Simulation summary

transition-state theory on ωB97M-V//r2SCAN+rVV10 gives tetrakis(dimethylamido)hafnium adsorbed on a full inhibitor layer of 1-octanethiol (bound by OctSH + OH* → C8H17S* + H2O; 4.2 per nm²) on amorphous HfO2 with 6.7 OH per nm² (1.19 nm² cell, gas at 10 Pa) (remark: not checked against measurements; one patch of a glass that a learned potential made; with estimated vibrations) a log10 θ<sub>eq</sub> of the intact molecule at 250 °C, neglecting reactions of -8.8.
r2SCAN+rVV10 predicts that HfCl4 adsorbed on a full inhibitor layer of pinacolborane (bound by HBpin → BC6H12O2* + ½ H2; 2.7 per nm²), less one molecule per cell, on bare W(110) slab (1.48 nm² supercell) (remark: not checked against measurements; the inhibitors move aside, over an unknown barrier) has an adsorption energy of the intact molecule, negative when bound of -3.06 eV.
r2SCAN+rVV10 gives tricarbonyl(trimethylenemethane)ruthenium adsorbed on a full inhibitor layer of thiophene (bound by thiophene → C4H3S* + ½ H2; 4.7 per nm²), less one molecule per cell, on bare Cu(111) slab (1.48 nm² supercell) (remark: not checked against measurements; the inhibitors move aside, over an unknown barrier) an adsorption energy of the intact molecule, negative when bound of -0.55 eV.
transition-state theory on rev-vdW-DF2//r2SCAN+rVV10 gives H2 adsorbed on a full inhibitor layer of (diethylamino)trimethylsilane (bound by SiMe3(NEt2) → SiC7H18N* + ½ H2; 1.9 per nm²) on bare Ru(0001) slab (1.57 nm² supercell, gas pressure 10 Pa) (remark: r2SCAN+rVV10 missed its lab check on layers' densities and losses; includes a rearrangement of the surface; the adsorbed molecule has a nearly broken bond) a log10 θ<sub>eq</sub> of the intact molecule at 250 °C, neglecting reactions of -10.2.
transition-state theory on r2SCAN+rVV10 predicts that H2 adsorbed on wurtzite CoO(0001) with 5.7 bridging OH per nm² (a model of cobalt's native oxide), carrying the product of O-H* + Mo(NMe2)4 → O-Mo(NMe2)3* + HNMe2 (1.40 nm² supercell, gas pressure 10 Pa) (remark: not checked against measurements; the precursor's own reaction is doubtful; the reference surface relaxed to a lower form) has a log10 θ<sub>eq</sub> of the intact molecule at 250 °C, neglecting reactions of -8.0.
r2SCAN+rVV10 predicts that H2 adsorbed on methylated amorphous SiO2 (a model of SiOCH), with 2.8 Si-CH3 and 1.4 OH per nm², carrying the product of O-H* + Mo(PhEt)2 → O-Mo(PhEt)(PhEt·H)* (1.45 nm² supercell) (remark: one patch of a glass that a learned potential made; the precursor's own reaction is doubtful; the slab may have a lower form) has a nearest molecule-to-surface H-H distance of 2.38 Å and a net molecular charge in the adsorbed state (Bader partitioning) of -0.01 e.
transition-state theory on optB88-vdW//r2SCAN+rVV10 predicts that the reaction Co(CO)2* + H2 → Co(CO)(H2)* + CO on TiN(111), with a full layer of O in the places of the next N, and H on one O in three, carrying the product of O-H* + CoCp(CO)2 → O-Co(CO)2* + CpH (0.93 nm² supercell, gas pressure 10 Pa) (remark: not checked against measurements; the precursor's own reaction is doubtful) has a log k<sub>b</sub> (base 10, backward reaction, s⁻¹) at 250 °C of 11.6, an E<sub>a</sub> for desorption of the gaseous product (Arrhenius, 250 °C) of 0.26 eV, a 250 °C desorption rate constant of the gaseous product, as log10(k/s⁻¹) of 11.9 and a log10 of the probability of reaction per gas-surface collision at 250 °C of -11.6.
transition-state theory on r2SCAN+rVV10 gives the reaction Mo(NMe2)3* + H2 → MoH(NMe2)2* + HNMe2 on amorphous WO3 with 4.1 OH per nm² (a model of tungsten's native oxide), carrying the product of O-H* + Mo(NMe2)4 → O-Mo(NMe2)3* + HNMe2 (1.46 nm² cell, gas at 10 Pa) (remark: not checked against measurements; one patch of a glass that a learned potential made; the precursor's own reaction is doubtful) a 250 °C desorption rate constant of the gaseous product, as log10(k/s⁻¹) of 8.0 and a log10 of the probability of reaction per gas-surface collision at 250 °C of -11.5.